| formula | symmetry | functional | result |
|---|---|---|---|
| Ti3Zn2Sn | Cmmm | DFT-r2SCAN | magnitude of ms(Ti) with SOC 0.96 μ_B |
| LiNpO2(AsO4) | P-1 | r2SCAN+U | magnitude of ms(Np) with SOC 0.73 μ_B; net spin magnetic moment including spin–orbit interaction 0.93 μB per formula unit |
| LiHgUCl6 | P312 | r2SCAN+rVV10 | magnitude of ms(U) with SOC 1.03 μ_B |
| LiGdNiSn | F-43m | DFT-r2SCAN | magnitude of ms(Gd) with SOC 7.06 μ_B |
| MnAg4Au5 | P4/mmm | DFT-r2SCAN | magnitude of ms(Mn) with SOC 4.27 μ_B |
| LiFePt6 | Fm-3m | DFT-r2SCAN | magnitude of ms(Fe) with SOC 3.52 μ_B; magnitude of ms(Pt) with SOC 0.19 μ_B; net spin magnetic moment including spin–orbit interaction 4.45 μB per formula unit |
| Na2ScPaSe4 | P2/m | DFT-r2SCAN | magnitude of ms(Sc) with SOC 0.23 μ_B; magnitude of ms(Pa) with SOC 1.07 μ_B |
| CsCl-type PuRu | Pm-3m | DFT-r2SCAN | magnitude of ms(Pu) with SOC 4.39 μ_B; magnitude of ms(Ru) with SOC 0.83 μ_B; net spin magnetic moment including spin–orbit interaction 4.10 μB per formula unit |